Calculated properties

r2SCAN ΔSCF predicts that an In atom (with a share of the trapped electrons; neighbours O at 2.13, 2.20, 2.22 and 2.37 Å; nearest metal In at 2.88 Å; 4.44 Å from the defect) at interstitial H (charge -1; as a hydroxyl; nearest metals In at 2.5 Å, Ga at 2.7 Å, In at 2.8 Å, In at 2.8 Å and In at 3.1 Å) in amorphous indium gallium oxide with an atomic In:Ga ratio of 3:1 (remark: not checked against measurements; a learned potential made the glass; metals trap two of the electrons, and in HSE06 such forms are almost never as stable as charge +1; without the cell's charged background, about 0.2 eV higher per unit of positive charge) has an indium 3d core-level binding energy minus its mean value in the film without defects of -0.60 eV.

HSE06 ΔSCF on r2SCAN geometries gives an In atom (neighbours O at 2.11, 2.14, 2.16, 2.21, 2.28 and 2.44 Å; nearest metal Ga at 3.15 Å; 3.12 Å from the defect) at interstitial H (charge +1; as a hydroxyl; nearest metals Zn at 2.2 Å, In at 2.4 Å, In at 2.6 Å, Ga at 2.6 Å and In at 2.9 Å) in amorphous 3:1:1 indium-gallium-zinc oxide (remark: not checked against measurements; a learned potential made the glass; without the cell's charged background, about 0.2 eV higher per unit of positive charge) an indium 3d core-level binding energy minus its mean value in the film without defects of 0.25 eV.

HSE06 ΔSCF on r2SCAN geometries gives an In atom (with a share of the trapped electrons; neighbours O at 2.14, 2.18, 2.25 and 2.38 Å; nearest metal In at 3.00 Å; 1.71 Å from the defect) at an O vacancy with one H 2.2 Å away (charge -1; as H on metal; the missing O was bonded to 2 In and 1 Zn; the metals nearest to the vacant site are Zn at 1.7 Å, In at 1.7 Å, In at 1.9 Å, Zn at 3.1 Å and Zn at 3.5 Å) in amorphous In-Zn oxide (In:Zn = 1:1) (remark: not checked against measurements; a learned potential made the glass; it may ionize in a larger cell; metals trap two of the electrons, and in HSE06 such forms are almost never as stable as charge +1; without the cell's charged background, about 0.2 eV higher per unit of positive charge) an indium 3d core-level binding energy minus its mean value in the film without defects of -0.47 eV.

r2SCAN ΔSCF gives an In atom (with a share of the trapped electrons; neighbours O at 2.15, 2.21 and 2.22 Å; nearest metal Ga at 2.69 Å; 3.52 Å from the defect) at interstitial H (charge -1; as a hydroxyl; nearest metals Ga at 2.6 Å, Ga at 2.6 Å, In at 2.6 Å, Ga at 2.6 Å and In at 2.7 Å) in amorphous 3:2:1 indium-gallium-zinc oxide (remark: not checked against measurements; a learned potential made the glass; it may ionize in a larger cell; metals trap two of the electrons, and in HSE06 such forms are almost never as stable as charge +1; without the cell's charged background, about 0.2 eV higher per unit of positive charge) an indium 3d core-level binding energy minus its mean value in the film without defects of -0.33 eV.